r2SCAN+rVV10 predicts that Rb3La2PuTe6 (C2/m) has a conduction-band effective mass of 21.00 m_e.

DFT (r2SCAN) predicts that Ag<sub>3</sub>PSe<sub>4</sub> (Pmn2<sub>1</sub>) has a conduction-band effective mass of 0.20 m_e.

r2SCAN+U gives V<sub>2</sub>MnMgO<sub>6</sub> (Cm) a conduction-band effective mass of 8.20 m_e.

DFT (r2SCAN) predicts that AlHgF<sub>5</sub> (Immm) has a conduction-band effective mass of 0.62 m_e.

DFT (r2SCAN) predicts that CePaS4 (I41/amd) has a conduction-band effective mass of 5.70 m_e.

r2SCAN+U gives GaNiCsF<sub>6</sub> (Imma) a conduction-band effective mass of 1.10 m_e.

r2SCAN+rVV10 predicts that ZnCeRbSe<sub>3</sub> (Cmcm) has a conduction-band effective mass of 12.00 m_e.

DFT (r2SCAN) predicts that Ag3AuF6 (P21/c) has a conduction-band effective mass of 2.70 m_e.

r2SCAN+U predicts that MnNi<sub>2</sub>Na<sub>2</sub>O<sub>6</sub> (C2/m) has a conduction-band effective mass of 4.60 m_e.

r2SCAN+rVV10 gives BiAsO<sub>3</sub> (P2<sub>1</sub>/c) a conduction-band effective mass of 0.62 m_e.

r2SCAN+rVV10 gives CrCdCs<sub>2</sub>S<sub>4</sub> (Fddd) a conduction-band effective mass of 3.20 m_e.

DFT (r2SCAN) gives LaBi7Ti6O24 (P1) a conduction-band effective mass of 1.40 m_e.